Computed values

Crystal	Space group	Theory	Remark	E_form [eV per atom]	lab value
FeNiB2	P21/c	MACE-MPA-0 (machine-learned potential)	-	-0.29	-
SnMoS3Se	P3m1	r2SCAN+rVV10	doubtful: it includes the strain energy of another functional's geometry	-0.47	-
InAgSn2O6	I-42m	rSCAN	doubtful: it includes the strain energy of another functional's geometry	-1.47	-
chalcopyrite CuAlS2	-	DFT (PBE)	-	-0.82	-
CuO	P63mc	rev-vdW-DF2	-	-0.57	CuO (tenorite, C2/c): formation enthalpy = -157.3 kJ/mol, or -0.8152 eV/atom (298 K)
Ta3Mo2C5	Immm	r2SCAN+SOC	doubtful: it includes the strain energy of another functional's geometry	-0.40	-
Ir3Ni2Ge2Si3	Cmmm	DFT-LDA	doubtful: it includes the strain energy of another functional's geometry	-0.33	-
InGaSe2	P-6m2	r2SCAN+D3(BJ)-ATM	-	-0.65	-
TiNbNi3Al3	R3m	DFT (PBEsol)	-	-0.45	-
Sc2H3Br3	R32	r2SCAN+D3(BJ)	doubtful: it includes the strain energy of another functional's geometry	-1.25	-
MgCuPBr	R3m	DFT-LDA	doubtful: it includes the strain energy of another functional's geometry	-0.63	-
AgNiAl3	P3m1	revPBE	-	-0.26	-